First-principles data

rev-vdW-DF2 run on CO/Mo(110) adsorption system finished: minimum adsorbate–surface C–Mo distance = 2.00 Å, minimum adsorbate–surface O–Mo distance = 2.31 Å, length of the C–O bond in the adsorbed state = 1.24 Å
rev-vdW-DF2 run on cyclo[CCCHCHCH] adsorbed on Mo/N-terminated β-Mo2N(001) finished: minimum adsorbate–surface C–Mo distance = 2.10 Å, maximum C-C bond length within the adsorbate = 1.46 Å, length of the C–H bond in the adsorbed state = 1.09 Å
rev-vdW-DF2 run on CH2N(ads) on Mo5Si3(110) with Si termination finished: minimum adsorbate–surface C–Mo distance = 2.27 Å, minimum adsorbate–surface N–Si distance = 1.82 Å, minimum adsorbate–surface N–Mo distance = 2.09 Å, longest intra-adsorbate C-H bond length = 1.10 Å, length of the C–N bond in the adsorbed state = 1.38 Å
rev-vdW-DF2 run on CN adsorbed on Si-terminated hexagonal MoSi2(10-11) (remark: the surface itself rearranges) finished: minimum adsorbate–surface C–Mo distance = 2.04 Å, minimum adsorbate–surface C–Si distance = 2.40 Å, minimum adsorbate–surface N–Si distance = 1.85 Å, length of the C–N bond in the adsorbed state = 1.21 Å
rev-vdW-DF2 run on CH3C(CH2)CH2(ads) on Mo3Si(110) with Si termination finished: minimum adsorbate–surface C–Mo distance = 2.59 Å, minimum adsorbate–surface C–Si distance = 1.95 Å, maximum C-C bond length within the adsorbate = 1.50 Å